Computed values

Calculations on the Al–F complex (Al_Hf–F_O) in monoclinic HfO2 (P21/c, #14) (charge +1, spin 1/2, on the O site with 3 Hf at a mean 2.08 Å, about C1 symmetry, nucleus: O with 1 Al at 1.94 Å and 3 Hf at 2.23 to 2.67 Å, 2.4 Å from the atom with the most spin) with HSE06 hybrid DFT (remark: a lower, rearranged state exists) yield an isotropic part of the ¹⁷O hyperfine tensor of -31.4 MHz, a ¹⁷O anisotropic hfi parameter (A∥ − a)/2 of -28.9 MHz, a ¹⁷O quadrupole coupling constant of -3.11 MHz, an asymmetry parameter of the electric-field-gradient (EFG) tensor of 0.83, an atomic spin population (Voronoi partitioning) of 0.175 electrons and a PAW-sphere s spin population of the atom of 0.005 electrons.
Calculations on vanadium (V, which isn't a vacancy) on Si's site in alpha-quartz SiO2 (P3221) (charge -1, spin 1, about C2 symmetry, nucleus: O with 2 Si at 1.60 to 1.63 Å, 4.1 Å from the atom with the most spin, mean of 2 alike) with DD-PBE0 on HSE06 geometries yield an isotropic part of the ¹⁷O hyperfine tensor of -0.43 MHz, a ¹⁷O anisotropic hfi parameter (A∥ − a)/2 of -0.19 MHz, a ¹⁷O quadrupole coupling constant of -5.22 MHz and an atomic spin population (Voronoi partitioning) of 0.001 electrons.
With DD-PBE0 on HSE06 geometries, we obtain for the Sn–vacancy complex (Sn_Zn–v_Zn) in wurtzite ZnO (P63mc, #186) (charge +2, spin 1, about Cs symmetry, nucleus: O with 3 Zn at 2.00 to 2.02 Å, with the most spin, mean of 2 alike) an isotropic part of the ¹⁷O hyperfine tensor of -25.6 MHz, a ¹⁷O anisotropic hfi parameter (A∥ − a)/2 of -63.1 MHz, a ¹⁷O quadrupole coupling constant of -13.4 MHz and an atomic spin population (Voronoi partitioning) of 0.864 electrons.
With DD-PBE0 on HSE06 geometries, we obtain for Fe on the Hf site in ordered Hf0.5Zr0.5O2 (Pc, #7) (polar orthorhombic phase, Hf and Zr in alternate (001) planes, charge +2, spin 2, about C1 symmetry, nucleus: O with 1 Fe at 1.87 Å, 1 Hf at 2.14 Å and 2 Zr at 2.16 to 2.35 Å, 1.87 Å from the atom with the most spin) (remark: a lower, rearranged state exists; the ground state is unsure) an isotropic part of the ¹⁷O hyperfine tensor of -0.40 MHz, a ¹⁷O anisotropic hfi parameter (A∥ − a)/2 of 3.23 MHz, a ¹⁷O quadrupole coupling constant of -5.04 MHz and an atomic spin population (Voronoi partitioning) of -0.043 electrons.
With r2SCAN on HSE06 geometries, we obtain for the N–Si complex (N_O–Si_Ga) in InGaZnO4 (P2/m, #10) (Ga and Zn ordered in rows, charge +1, spin 1/2, on the O site with 2 Ga and 2 Zn at a mean 2.03 Å, about C1 symmetry, nucleus: O with 1 Ga at 1.85 Å and 2 Zn at 1.95 to 1.96 Å, 2.67 Å from the atom with the most spin) (remark: in a test radical the isotropic part was over 25% off the all-electron value) an isotropic part of the ¹⁷O hyperfine tensor of -32.5 MHz and a ¹⁷O anisotropic hfi parameter (A∥ − a)/2 of -11.8 MHz.
Calculations on the N–H complex (N_O–H_i) in monoclinic ZrO2 (P21/c, #14) (charge +1, spin 1/2, on the O site with 3 Zr at a mean 2.09 Å, about C1 symmetry, nucleus: O with 3 Zr at 2.06 to 2.16 Å, 2.64 Å from the atom with the most spin) with r2SCAN on HSE06 geometries (remark: this charge is never the stable one; in a test radical the isotropic part was over 25% off the all-electron value) yield an isotropic part of the ¹⁷O hyperfine tensor of -25.4 MHz and a ¹⁷O anisotropic hfi parameter (A∥ − a)/2 of -15.1 MHz.
With PBEsol on HSE06 geometries, we obtain for the C–O complex (C_Al–O_i) in sapphire (Al2O3) (charge 0, spin 1/2, about C1 symmetry, nucleus: O with 4 Al at 1.82 to 2.08 Å, 2.23 Å from the atom with the most spin) (remark: this charge is never the stable one) an isotropic part of the ¹⁷O hyperfine tensor of -20.4 MHz, a ¹⁷O anisotropic hfi parameter (A∥ − a)/2 of -11.0 MHz, a ¹⁷O quadrupole coupling constant of -1.88 MHz and an atomic spin population (Voronoi partitioning) of 0.065 electrons.